DFT results

We ran PBEsol ΔSCF on r2SCAN+rVV10 geometries on a C atom (in C6H19HfN4; bonded to 3 H and C; one of 2 alike) of the adsorbed product of the step O-Hf(NEtMe)3* + N2H4 → O-Hf(NEtMe)2(NHNH2)* + HNEtMe (earlier: Hf(NEtMe)4 binds at O-H and loses NEtMe as HNEtMe) on OH-terminated α-cristobalite SiO2(101) bearing 4.9 single Si–OH groups per square nanometer (θ = 0.61 nm⁻²) (remark: not checked against measurements; the product may have lower forms) and found that its core-level C 1s binding-energy shift (relative to C bonded to 3 H and C in gaseous Hf(NEtMe)4) is -0.17 eV.
We ran HSE06 (partly with r2SCAN force constants) + T-matrix and Boltzmann transport on K on Al's site in wurtzite AlN (space group P63mc) (charge -2, no free-carrier scattering, 1e20 defects/cm³, averaged over directions) (remark: the same calculation in r2SCAN missed its lab check on dopants that give free carriers; the defect's scattering is probably a little low) and found that its lattice thermal conductivity at 200 K is 173 W/(m K), its lattice thermal conductivity at 400 K is 98.5 W/(m K) and its lattice thermal conductivity at 600 K is 71.9 W/(m K).
We ran r²SCAN on Zn on Si's site next to interstitial H in diamond cubic Si (space group Fd-3m) (charge -1) (remark: such values missed their lab check; one k-point can split like atoms by about 0.3 eV; the frozen core may make Si's shifts 10 to 20% too large) and found that its initial-state Si 2p binding-energy shift from the perfect crystal (mean over 3 atoms 4.1 Å from the defect's centre) is -0.39 eV, its initial-state Si 2p binding-energy shift from the perfect crystal (mean over 2 atoms 4.2 Å from the defect's centre) is -0.19 eV and its initial-state Si 2p binding-energy shift from the perfect crystal (mean over 2 atoms 4.3 Å from the defect's centre) is -0.37 eV.
We ran ωB97M(2)//PBE0-D3(BJ) on the gas-phase reaction W(NEtMe)6 + NH3 → W(NH2)(NEtMe)5 + HNEtMe (remark: not checked against measurements) and found that its reaction enthalpy at 298 K is 4.7 kJ/mol.
When Sn(Hf) in monoclinic HfO2 (space group P21/c) (q = -2, defect density 1×10²⁰ cm⁻³, RTA at 300 K, without phonon-carrier scattering) is calculated with HSE06 (partly with r2SCAN force constants) + T-matrix and Boltzmann transport (remark: the same calculation in r2SCAN missed its lab check on dopants that give free carriers; the defect's scattering is probably a little low; the host's anharmonic force constants fit less well than usual), the phonon frequency (below which 50% of the heat is carried) is 2.2 THz and the phonon mean free path (below which 50% of the heat is carried) is 37 nm.
When an O atom (bonded to 1 In, 1 Ga and 1 Zn at 1.86 to 2.03 Å) in amorphous In-Ga-Zn oxide (In:Ga:Zn = 1:3:2) (defect-free, quenched sample 1) is calculated with r²SCAN (remark: such values missed their lab check; a learned potential made the glass), the quadrupole coupling C_Q of ¹⁷O is 5.90 MHz and the field-gradient asymmetry η is 0.40.
When the dissociation of adsorbed Al(CH3)2F into adsorbed Al(CH3)2 and F on W(110) is calculated with optB88-vdW//rev-vdW-DF2 (remark: the same calculation in rev-vdW-DF2 missed its lab check), the energy of the transition state relative to the gas-phase reactant is -1.19 eV.
We ran HSE06 on r2SCAN+rVV10 geometries on monolayer H-MoTe2 on a polar monolayer of α-In2Se3-type Ga2S3 (1×1 on 1×1 cells, the polar layer strained to fit, as the polar layer's dipole switches from away from H-MoTe2 to toward it) (remark: not checked against measurements) and found that its change in the valence band offset (H-MoTe2's edge minus the polar layer's) is -1.611 eV and its change in the mean electrostatic potential at H-MoTe2's atoms relative to the polar layer's is 1.596 V.
We ran r²SCAN on Cu self-diffusion along the Σ5 (001) twist grain boundary in fcc Cu (remark: this method missed its lab check) and found that its formation energy of the Cu vacancy is 0.60 eV and its formation energy of the Cu self-interstitial is 0.67 eV.
When OH adsorbed on Mo(321) (cell cross-section 1.11 nm^2) is calculated with rev-vdW-DF2, the work function (7.2 per nm²) is 3.27 eV, the mean Bader charge per adsorbate (7.2 per nm²) is -0.61 e, the work function (9.0 per nm²) is 2.89 eV, the mean Bader charge per adsorbate (9.0 per nm²) is -0.62 e, the work function (10.8 per nm²) is 2.55 eV and the mean Bader charge per adsorbate (10.8 per nm²) is -0.62 e.
When an As dangling bond (backed by one Al, one Ga and one In) with added F near the interface of Al2O3 on As-terminated In0.5Ga0.5As(001) (0.8 Å inside In0.5Ga0.5As from interface 2, where its bottom As-terminated (001) surface meets Al2O3) is calculated with TASK (remark: one site in one model; shallow levels aren't counted; a lower structure may be missing; the passivant doesn't stay bonded at the defect; the defect moves or rebonds away from this site), the stable charge with the Fermi level at the VBM of In0.5Ga0.5As is -1 e and the stable charge with the Fermi level at the CBM of In0.5Ga0.5As is -2 e.
We ran r2SCAN+rVV10 on CF2 on clean Ta(110) (molecular adsorption, coverage 0.81 nm⁻²) (remark: at best metastable, as a reacted form is lower in r2SCAN+rVV10) and found that its shortest bond from adsorbate C to surface Ta is 2.08 Å, its shortest bond from adsorbate F to surface Ta is 2.26 Å and its largest change in C-F bond length on adsorption is 0.154 Å.